Task: estimate the r2SCAN-D4//ωB97X-D3(BJ) result for the reactant complex of the gas-phase abstraction Ni(Me-amd)2 + OH → Ni(CH3NC(CH2)NCH3)(Me-amd) + H2O (doublet; Me-amd: N,N'-dimethylacetamidinate) (remark: not checked against measurements).
Answer: ΔH_298 with respect to the isolated reactants -198.1 kJ/mol

Task: estimate the PBE0-D3(BJ)//ωB97X-D3(BJ) result for the reactant complex of the gas-phase protolysis Al(C2H5)3 + PH3 → Al(C2H5)2(PH2) + C2H6 (singlet) (remark: not checked against measurements).
Answer: ΔH_298 with respect to the isolated reactants -52.1 kJ/mol

Task: estimate the PW6B95-D3(BJ)//ωB97X-D3(BJ) result for the product complex (PC) for the ligand exchange MoCl4(g) + Al(C2H5)3(g) → Mo(C2H5)Cl3(g) + Al(C2H5)2Cl(g) (total spin 1) (remark: not checked against measurements).
Answer: ΔH_298 with respect to the isolated reactants -187.8 kJ/mol

Q: What does ωB97M-V//ωB97X-D3(BJ) give for the product complex of MoF5 + Al(N(CH3)2)3 = Mo(N(CH3)2)F4 + Al(N(CH3)2)2F (gas-phase ligand exchange) (multiplicity: doublet) (remark: not checked against measurements)?
A: The ΔH_298 with respect to the isolated reactants is -329.5 kJ/mol.

Task: estimate the ωB97M-V//ωB97X-D3(BJ) result for the reactant complex of the gas-phase addition W((CH3)3CN)2(N(CH3)2)2 + SiH2Cl2 → W(SiH2ClNC(CH3)3)((CH3)3CN)(N(CH3)2)2Cl (singlet state) (remark: not checked against measurements).
Answer: ΔH_298 with respect to the isolated reactants -24.4 kJ/mol

Q: What does PW6B95-D3(BJ)//ωB97X-D3(BJ) give for the pre-reaction complex of the gas-phase protolysis SiH3N(CH3)2 + CH3C(O)OH → SiH3OC(CH3)(O) + HN(CH3)2 (singlet state) (remark: not checked against measurements)?
A: The ΔH_298 with respect to the isolated reactants is -32.4 kJ/mol.

Q: What does PBE0-D3(BJ)//ωB97X-D3(BJ) give for the pre-reaction complex of the gas-phase insertion GaF3 + SiHCl → Ga(SiHClF)F2 (singlet state) (remark: not checked against measurements)?
A: The ΔH_298 with respect to the isolated reactants is -144.9 kJ/mol.

Q: What does ωB97M-V//ωB97X-D3(BJ) give for the product complex (PC) for Hf(CH3O)4 + HCOOH → Hf(CH3O)3(HCOO) + CH3OH (protolysis, gas phase) (singlet state) (remark: not checked against measurements)?
A: The ΔH_298 with respect to the isolated reactants is -107.8 kJ/mol.

Q: What does r2SCAN-D4//ωB97X-D3(BJ) (ωB97X-V for some structures) give for an intermediate in the gas-phase ligand metathesis Co(CH2CHCH2)(CO)3 + AlI3 → CoI(CO)3 + Al(CH2CHCH2)I2 (in the singlet state, with the new bonds and those yet to be cleaved) (remark: not checked against measurements)?
A: The ΔH_298 with respect to the isolated reactants is -21.4 kJ/mol.

Q: What does PW6B95-D3(BJ)//ωB97X-D3(BJ) give for the product complex of the gas-phase protolysis Ni(CH2CHCH2)2 + CH3SH → Ni(CH2CHCH2)(CH3S) + CH3CHCH2 (singlet) (remark: not checked against measurements)?
A: The ΔH_298 with respect to the isolated reactants is -64.6 kJ/mol.

Q: What does PBE0-D3(BJ)//ωB97X-D3(BJ) give for the reactant complex of the gas-phase protolysis Co(tmeda)Cl2 + (CH3)3CNH2 → Co((CH3)3CNH)(tmeda)Cl + HCl (quartet; tmeda: tetramethylethylenediamine) (remark: not checked against measurements)?
A: The ΔH_298 with respect to the isolated reactants is -51.2 kJ/mol.

Q: What does PW6B95-D3(BJ)//ωB97X-D3(BJ) give for the reactant complex of the gas-phase oxidative addition Cu(acac) + HI → CuH(acac)I (singlet; acac: acetylacetonate) (remark: not checked against measurements)?
A: The ΔH_298 with respect to the isolated reactants is -67.1 kJ/mol.

Task: estimate the PW6B95-D3(BJ)//ωB97X-D3(BJ) result for the reactant complex of the gas-phase oxidative addition Pt(CH3)2(cod) + HF → PtH(CH3)2(cod)F (singlet; cod: 1,5-cyclooctadiene) (remark: not checked against measurements).
Answer: ΔH_298 with respect to the isolated reactants -29.1 kJ/mol

Q: What does ωB97M-V//ωB97X-D3(BJ) give for the product complex of the gas-phase ligand exchange Rh(Me-amd)(CO)2 + Zn(C2H5)2 → Rh(C2H5)(CO)2 + Zn(Me-amd)(C2H5) (singlet; Me-amd: N,N'-dimethylacetamidinate) (remark: not checked against measurements)?
A: The ΔH_298 with respect to the isolated reactants is -109.2 kJ/mol.

Q: What does PBE0-D3(BJ)//ωB97X-D3(BJ) give for the reactant complex (RC) for the ligand-exchange reaction Pt(CH2CHCH2)2 + Ga(CH3)3 → Pt(CH2CHCH2)(CH3) + Ga(CH2CHCH2)(CH3)2 in the gas phase (singlet state) (remark: not checked against measurements)?
A: The ΔH_298 with respect to the isolated reactants is -37.0 kJ/mol.

Task: estimate the ωB97M-V//ωB97X-D3(BJ) result for an intermediate of the gas-phase ligand exchange Ir(acac)(CO)2 + GeH4 → IrH(CO)2 + GeH3OC(CH3)(CHC(CH3)(O)) (singlet, whose only reacting bonds are the old Ir-O and the new Ir-H, off the path; acac: acetylacetonate) (remark: not checked against measurements).
Answer: ΔH_298 with respect to the isolated reactants -38.8 kJ/mol

Task: estimate the ωB97M-V//ωB97X-D3(BJ) result for an intermediate (IM) formed from TiCl4 and SiHCl en route to the insertion product Ti(SiHCl2)Cl3 in the gas phase (off-pathway species, S = 0, with both reactant-side and product-side bonds) (remark: not checked against measurements).
Answer: ΔH_298 with respect to the isolated reactants -73.3 kJ/mol

Task: estimate the PW6B95-D3(BJ)//ωB97X-D3(BJ) result for the reactant complex of the gas-phase oxidative addition Rh(C2H4)Cp + SiHCl3 → RhH(SiCl3)(C2H4)Cp (singlet) (remark: not checked against measurements).
Answer: ΔH_298 with respect to the isolated reactants -58.2 kJ/mol

Task: estimate the r2SCAN-D4//ωB97X-D3(BJ) result for the pre-reaction complex of the gas-phase protolysis In(CH3)Cl2 + HCl → InCl3 + CH4 (singlet state) (remark: not checked against measurements).
Answer: ΔH_298 with respect to the isolated reactants -31.0 kJ/mol

Task: estimate the r2SCAN-D4//ωB97X-D3(BJ) result for the reactant complex of the gas-phase ligand exchange Ta(CH3)2Cl3 + Al(CH3)3 → Ta(CH3)3Cl2 + Al(CH3)2Cl (singlet) (remark: not checked against measurements).
Answer: ΔH_298 with respect to the isolated reactants -28.9 kJ/mol

Task: estimate the r2SCAN-D4//ωB97X-D3(BJ) result for the reactant complex (RC) for the ligand-exchange reaction Hf(C2H5)2F2 + Zn(C2H5)2 → Hf(C2H5)3F + Zn(C2H5)F in the gas phase (singlet state) (remark: not checked against measurements).
Answer: ΔH_298 with respect to the isolated reactants -27.5 kJ/mol

Q: What does r2SCAN-D4//ωB97X-D3(BJ) give for the InCl3···(CH3)3CNH2 reactant complex on the gas-phase protonolysis pathway to In((CH3)3CNH)Cl2 + HCl (singlet state) (remark: not checked against measurements)?
A: The ΔH_298 with respect to the isolated reactants is -141.7 kJ/mol.

Q: What does PW6B95-D3(BJ)//ωB97X-D3(BJ) give for the reactant complex of the gas-phase abstraction Hf(CH3O)4 + F → Hf(CH3O)3(HCHO) + HF (doublet) (remark: not checked against measurements)?
A: The ΔH_298 with respect to the isolated reactants is -225.7 kJ/mol.

Q: What does PW6B95-D3(BJ)//ωB97X-D3(BJ) give for the reactant complex (RC) for the ligand-exchange reaction ScHCl2 + AlH3 → ScH2Cl + AlH2Cl in the gas phase (singlet state) (remark: not checked against measurements)?
A: The ΔH_298 with respect to the isolated reactants is -188.2 kJ/mol.

Task: estimate the ωB97M-V//ωB97X-D3(BJ) (ωB97X-V for some structures) result for the reactant complex of the gas-phase reaction Mo(N(CH3)2)4 + cyclo[OSiH2OSiH2] → Mo(OSiH2OSiH2N(CH3)2)(N(CH3)2)3 (singlet; second reactant: a molecular model of a siloxane ring of two Si; surface modeled: silica) (remark: not checked against measurements).
Answer: ΔH_298 with respect to the isolated reactants -77.5 kJ/mol

Task: estimate the PW6B95-D3(BJ)//ωB97X-D3(BJ) result for the product complex of the gas-phase reaction Ru(dmpd)2 + Si(NH2)4 → Ru(dmpd)(NH2) + Si(NH2)3(CH(C(CH2)(CH3))2) (singlet; second reactant: a molecular model of an amino group; surface modeled: silicon nitride; dmpd: 2,4-dimethylpentadienyl) (remark: not checked against measurements).
Answer: ΔH_298 with respect to the isolated reactants 141.2 kJ/mol

Q: What does ωB97M-V//ωB97X-D3(BJ) give for the reactant complex of the gas-phase oxidative addition Ir(EtCp)(CO) + CH3CH2I → Ir(C2H5)(EtCp)I(CO) (total spin 1) (remark: not checked against measurements; strong spin-orbit coupling is left out)?
A: The ΔH_298 with respect to the isolated reactants is -16.3 kJ/mol.

Task: estimate the PBE0-D3(BJ)//ωB97X-D3(BJ) result for an intermediate of the gas-phase reaction Hf(CH3O)3Cp + SiH(OSiH3)3 → HfH(CH3O)2Cp + Si(OCH3)(OSiH3)3 (singlet, with both the old and the new bonds; second reactant: a molecular model of a hydride; surface modeled: silica) (remark: not checked against measurements).
Answer: ΔH_298 with respect to the isolated reactants -19.2 kJ/mol

Q: What does PW6B95-D3(BJ)//ωB97X-D3(BJ) give for the entrance-channel complex of the gas-phase MoOCl3 + N2H4 → Mo(NH2NH)(OH)Cl3 addition (multiplicity: doublet) (remark: not checked against measurements)?
A: The ΔH_298 with respect to the isolated reactants is -131.1 kJ/mol.

Q: What does PW6B95-D3(BJ)//ωB97X-D3(BJ) give for the PtCl2(CO)2···(CH3)2NNH2 reactant complex on the gas-phase protonolysis pathway to Pt(CH3N(CH3)NH)Cl(CO)2 + HCl (singlet state) (remark: not checked against measurements)?
A: The ΔH_298 with respect to the isolated reactants is -34.2 kJ/mol.

Task: estimate the PBE0-D3(BJ)//ωB97X-D3(BJ) result for an intermediate of the gas-phase ligand exchange MoF5 + Al(N(CH3)2)3 → Mo(N(CH3)2)F4 + Al(N(CH3)2)2F (doublet, with both the old and the new bonds) (remark: not checked against measurements).
Answer: ΔH_298 with respect to the isolated reactants -205.0 kJ/mol

Q: What does PW6B95-D3(BJ)//ωB97X-D3(BJ) give for the product complex of the gas-phase abstraction V(N(CH3)2)4 + OH → V(CH3NCH2)(N(CH3)2)3 + H2O (triplet) (remark: not checked against measurements)?
A: The ΔH_298 with respect to the isolated reactants is -180.4 kJ/mol.